Simulation summary

Q: What does optB88-vdW give for NbSTe [P6_3mc]?
A: The near-Fermi-level density of states (DOS, window half-width ≈ 0.2 eV) is 1.119 states/eV per atom.

Q: What does DFT (PBEsol) give for NiAs-type SnCu [P6_3/mmc]?
A: The near-Fermi-level density of states (DOS, window half-width ≈ 0.2 eV) is 0.312 states/eV per atom and the ⟨v_F⟩ is 11.32 10⁵ m/s.

Q: What does DFT (PBEsol) give for a 2D form of VSnSe4?
A: The near-Fermi-level density of states (DOS, window half-width ≈ 0.2 eV) is 0.438 states/eV per atom.

Task: estimate the DFT (r2SCAN) result for L10 NiPd [P4/mmm] (+3.6% shear deformation between [100] and [001]).
Answer: near-Fermi-level density of states (DOS, window half-width ≈ 0.2 eV) 1.392 states/eV per atom, ⟨v_F⟩ 3.048 10⁵ m/s, spin polarization P close to the Fermi level -81.63 % and maximum site-projected spin moment 0.935 Bohr magnetons

Q: What does DFT (PBE) give for ZrWMo2N4 [P2/m] (+2% biaxial strain in the (010) plane)?
A: The near-Fermi-level density of states (DOS, window half-width ≈ 0.2 eV) is 0.476 states/eV per atom, the strain energy per atom is 17.11 meV atom⁻¹ and the mean in-plane stress σ_∥ (positive = tensile) is 12.25 GPa.

Q: What does rev-vdW-DF2 give for WSnTe4 [P-6m2]?
A: The near-Fermi-level density of states (DOS, window half-width ≈ 0.2 eV) is 0.389 states/eV per atom.

Task: estimate the DFT (PBEsol) result for CoNiGe2Si2 [R-3m] (+2.25% shear deformation between [1-100] and [0001]).
Answer: near-Fermi-level density of states (DOS, window half-width ≈ 0.2 eV) 0.207 states/eV per atom, strain energy per atom 1.132 meV atom⁻¹ and shear stress σ_s 1.212 GPa

Task: estimate the DFT (PBE) result for NiCu4Zn5 [P4/mmm] (+1.6% equibiaxial strain in (001)).
Answer: near-Fermi-level density of states (DOS, window half-width ≈ 0.2 eV) 0.340 states/eV per atom and mean in-plane stress σ_∥ (positive = tensile) 0.544 GPa

Task: estimate the DFT (PBEsol) result for BaSrSi4 [P2/m] (under biaxial strain of +1.5% in the (010) plane, other dimensions fixed).
Answer: near-Fermi-level density of states (DOS, window half-width ≈ 0.2 eV) 0.270 states/eV per atom, strain energy per atom 4.085 meV atom⁻¹ and mean in-plane stress σ_∥ (positive = tensile) 1.850 GPa

Q: What does DFT-LDA give for VSnS4 [C2/m] (uniaxial strain ε = +0.8% along [001])?
A: The near-Fermi-level density of states (DOS, window half-width ≈ 0.2 eV) is 0.565 states/eV per atom, the maximum site-projected spin moment is 0.001 Bohr magnetons, the spin polarization P close to the Fermi level is 25.99 %, the strain energy per atom is 0.526 meV atom⁻¹ and the uniaxial normal stress (compression negative) is 1.044 GPa.

Task: estimate the DFT-LDA result for Ni2STe [R3m] (-2.4% equibiaxial strain in (0001)).
Answer: near-Fermi-level density of states (DOS, window half-width ≈ 0.2 eV) 0.550 states/eV per atom, ⟨v_F⟩ 5.451 10⁵ m/s, strain energy per atom 11.36 meV atom⁻¹ and mean in-plane stress σ_∥ (positive = tensile) -4.526 GPa

Q: What does TPSS give for Ru3Al [Immm]?
A: The near-Fermi-level density of states (DOS, window half-width ≈ 0.2 eV) is 0.905 states/eV per atom and the ⟨v_F⟩ is 3.232 10⁵ m/s.

Q: What does DFT-LDA give for TiW [Cmmm]?
A: The near-Fermi-level density of states (DOS, window half-width ≈ 0.2 eV) is 1.308 states/eV per atom and the ⟨v_F⟩ is 4.305 10⁵ m/s.

Q: What does DFT (PBEsol) give for ZrTiSe4 [P-4m2] (0.5 GPa) (remark: doubtful)?
A: The near-Fermi-level density of states (DOS, window half-width ≈ 0.2 eV) is 0.130 states/eV per atom.

Q: What does DFT-LDA give for B2 ScAl [Pm-3m] (on the lattice of ScPt)?
A: The near-Fermi-level density of states (DOS, window half-width ≈ 0.2 eV) is 0.350 states/eV per atom, the Voigt–Reuss–Hill shear modulus is 57.50 GPa, the Young's modulus (Voigt–Reuss–Hill average) is 147.9 GPa, the elastic constant C11 is 137.7 GPa, the elastic constant C12 is 103.6 GPa and the elastic constant C44 is 121.6 GPa.

Task: estimate the DFT (r2SCAN) result for L12 MgAg3.
Answer: near-Fermi-level density of states (DOS, window half-width ≈ 0.2 eV) 0.276 states/eV per atom and ⟨v_F⟩ 12.79 10⁵ m/s